{"compound": "Y6Ga6SeS2", "space_group": "C2/m", "method": "PET-MAD-S 1.6 (machine-learned potential)", "polycrystalline shear wave velocity [km/s]": 2.951, "θD from elastic constants [K]": 349.8}
{"compound": "ordered Hf0.25Zr1.75N", "space_group": "P3m1", "method": "PET-OMAD-S (machine-learned potential)", "polycrystalline shear wave velocity [km/s]": 3.139, "θD from elastic constants [K]": 414.7}
{"compound": "ScTa6Nb2", "space_group": "Immm", "method": "PET-OMAD-S (machine-learned potential)", "polycrystalline shear wave velocity [km/s]": 1.192, "θD from elastic constants [K]": 153.9}
{"compound": "Co4Rh2Ni5", "space_group": "P1", "method": "MACE-MPA-0 (machine-learned potential)", "polycrystalline shear wave velocity [km/s]": 3.356, "θD from elastic constants [K]": 490.6}
{"compound": "Zr3HfTi2GeSi2", "space_group": "Amm2", "method": "PET-MAD-S 1.6 (machine-learned potential)", "polycrystalline shear wave velocity [km/s]": 3.137, "θD from elastic constants [K]": 392.6}
{"compound": "RuPd5Pt3", "space_group": "Imm2", "method": "PET-OMat-S (machine-learned potential)", "polycrystalline shear wave velocity [km/s]": 2.038, "θD from elastic constants [K]": 275.6}
{"compound": "Co6ZnCd2Si3", "space_group": "Cmmm", "method": "SevenNet-0 (machine-learned potential)", "polycrystalline shear wave velocity [km/s]": 2.687, "θD from elastic constants [K]": 387.8}
{"compound": "Zr3Pt2PdAlIn2", "space_group": "Amm2", "method": "PBEsol", "polycrystalline shear wave velocity [km/s]": 2.548, "θD from elastic constants [K]": 320.8}
{"compound": "RhNi4", "space_group": "I4/m", "method": "PBEsol", "polycrystalline shear wave velocity [km/s]": 3.296, "θD from elastic constants [K]": 490.8}
{"compound": "Pt2PdNi6", "space_group": "P42/mnm", "method": "PBEsol", "polycrystalline shear wave velocity [km/s]": 2.711, "θD from elastic constants [K]": 394.7}
{"compound": "Mn3B2", "space_group": "P4/mbm", "method": "PBEsol", "polycrystalline shear wave velocity [km/s]": 4.864, "θD from elastic constants [K]": 789.0}
{"compound": "ZrTiTa12W2", "space_group": "Fm-3", "method": "PET-MAD-S 1.6 (machine-learned potential)", "polycrystalline shear wave velocity [km/s]": 2.079, "θD from elastic constants [K]": 263.6}
{"compound": "Al2Se2S", "space_group": "P1", "method": "PET-MAD-S 1.6 (machine-learned potential)", "polycrystalline shear wave velocity [km/s]": 2.590, "θD from elastic constants [K]": 295.2}
{"compound": "Y9Al3SO2", "space_group": "P-3m1", "method": "SevenNet-0 (machine-learned potential)", "polycrystalline shear wave velocity [km/s]": 2.577, "θD from elastic constants [K]": 300.3}
{"compound": "BaSrPt2Al12", "space_group": "I4/mmm", "method": "PET-MAD-S 1.6 (machine-learned potential)", "polycrystalline shear wave velocity [km/s]": 3.206, "θD from elastic constants [K]": 387.7}
{"compound": "Si5Ge3C2", "space_group": "Cm", "method": "PET-OMAD-S (machine-learned potential)", "polycrystalline shear wave velocity [km/s]": 4.123, "θD from elastic constants [K]": 537.1}
{"compound": "HfZr3Pt4Pd8", "space_group": "I4/mmm", "method": "PET-OMAD-S (machine-learned potential)", "polycrystalline shear wave velocity [km/s]": 2.603, "θD from elastic constants [K]": 345.5}
{"compound": "Ge3C5", "space_group": "Cm", "method": "PET-OMAD-S+D3(BJ) (machine-learned potential)", "polycrystalline shear wave velocity [km/s]": 5.160, "θD from elastic constants [K]": 784.6}
{"compound": "Bi2YInO6", "space_group": "Pc", "method": "MACE-MPA-0 (machine-learned potential)", "polycrystalline shear wave velocity [km/s]": 2.242, "θD from elastic constants [K]": 300.3}
{"compound": "Mg2ZnCdS4", "space_group": "Cm", "method": "r2SCAN", "polycrystalline shear wave velocity [km/s]": 2.612, "θD from elastic constants [K]": 309.6}
{"compound": "Mn3FePdNi5", "space_group": "Pmm2", "method": "SevenNet-l3i5 (machine-learned potential)", "remark": "doubtful: it relaxed to a cell whose proportions differ from the given one's by over 8%", "polycrystalline shear wave velocity [km/s]": 2.424, "θD from elastic constants [K]": 356.0}
{"compound": "MoIr5RhGa", "space_group": "Pmmm", "method": "r2SCAN", "polycrystalline shear wave velocity [km/s]": 3.105, "θD from elastic constants [K]": 424.6}
{"compound": "La2Co5IrRh4", "space_group": "C2/m", "method": "MACE-MPA-0 (machine-learned potential)", "polycrystalline shear wave velocity [km/s]": 2.271, "θD from elastic constants [K]": 299.3}
{"compound": "ordered Na0.8Li0.2I", "space_group": "Immm", "method": "PBEsol", "polycrystalline shear wave velocity [km/s]": 1.597, "θD from elastic constants [K]": 167.6}
{"compound": "NaLi3Ru4O8", "space_group": "C2/m", "method": "MACE-MPA-0 (machine-learned potential)", "polycrystalline shear wave velocity [km/s]": 3.242, "θD from elastic constants [K]": 508.2}
{"compound": "Sc2Ag2Ti2Se5S3", "space_group": "Cm", "method": "PET-OMAD-S (machine-learned potential)", "polycrystalline shear wave velocity [km/s]": 1.963, "θD from elastic constants [K]": 236.8}
{"compound": "CdZn2Te3", "space_group": "Cmc21", "method": "PBEsol", "polycrystalline shear wave velocity [km/s]": 1.841, "θD from elastic constants [K]": 197.9}
{"compound": "Mg4SiGeO8", "space_group": "P3m1", "method": "rigid-ion Morse (force field)", "polycrystalline shear wave velocity [km/s]": 3.762, "θD from elastic constants [K]": 561.2}
{"compound": "Cu2B2S2TeSe", "space_group": "C2", "method": "r2SCAN", "polycrystalline shear wave velocity [km/s]": 3.153, "θD from elastic constants [K]": 410.5}
{"compound": "MgPb7Se4S4", "space_group": "Cm", "method": "PET-OMAD-S (machine-learned potential)", "polycrystalline shear wave velocity [km/s]": 1.761, "θD from elastic constants [K]": 197.1}
{"compound": "HfZr2Ni4Ge2Si2", "space_group": "Immm", "method": "r2SCAN", "polycrystalline shear wave velocity [km/s]": 3.607, "θD from elastic constants [K]": 489.1}
{"compound": "Y3Ag2PdSi2Ge", "space_group": "Amm2", "method": "PET-OMat-S (machine-learned potential)", "polycrystalline shear wave velocity [km/s]": 2.646, "θD from elastic constants [K]": 323.2}